Simulation summary

According to rev-vdW-DF2, the dissociation of adsorbed Mo(N(CH<sub>3</sub>)<sub>2</sub>)4 into adsorbed Mo(N(CH<sub>3</sub>)<sub>2</sub>)3 and adsorbed N(CH<sub>3</sub>)<sub>2</sub> on Mo(321) carrying 7.2 C atoms per nm² (supercell area of 1.67 nm²) (remark: this method missed its lab check on clean surfaces' barriers; the surface itself rearranges; an adsorbed state may be short-lived) has a forward activation barrier from the adsorbed reactant of 0.14 eV.